Simulation summary

| Compound | Symmetry | Case | Theory | Remark | Result |
|---|---|---|---|---|---|
| HfSnS2Te2 | P-3m1 | neutral Sn-on-Hf antisite, 24-atom cell | r2SCAN+D3(BJ) | - | D(E) averaged from about 0.4 eV below to about 0.4 eV above EF 0.217 states/eV per atom |
| cubic NbRh3 | Pm-3m | aluminum replacing rhodium, 4.17% Al | DFT (r2SCAN) | - | D(E) averaged from about 0.4 eV below to about 0.4 eV above EF 0.567 states/eV per atom |
| HfPd2 | I4/mmm | - | BEEF-vdW | - | D(E) averaged from about 0.4 eV below to about 0.4 eV above EF 0.562 states/eV per atom |
| tetragonal PdIn2 | I4/mcm | - | DFT (r2SCAN) | - | D(E) averaged from about 0.4 eV below to about 0.4 eV above EF 0.398 states/eV per atom |
| rhombohedral BaPd2Bi3 | R-3m | neutral carbon interstitial, 24-atom cell | hybrid DFT (HSE06) | - | D(E) averaged from about 0.4 eV below to about 0.4 eV above EF 0.365 states/eV per atom |
| cubic Ta3Ir | Pm-3n | - | DFT (r2SCAN) | - | D(E) averaged from about 0.4 eV below to about 0.4 eV above EF 0.485 states/eV per atom |
| tetragonal GeSiC | I-4m2 | - | DFT (PBEsol) | - | D(E) averaged from about 0.4 eV below to about 0.4 eV above EF 0.196 states/eV per atom |
| orthorhombic CrCuMn2O4F4 | Immm | - | rVV10 | doubtful: the cell isn't fully relaxed | D(E) averaged from about 0.4 eV below to about 0.4 eV above EF 0.371 states/eV per atom; spin polarization ratio near the Fermi energy 94.67 %; maximum site-projected spin moment 3.200 μ_B; mixing energy relative to CuMnO2F2 and CrMnO2F2 in the Cmmm structure -4.513 meV atom⁻¹ |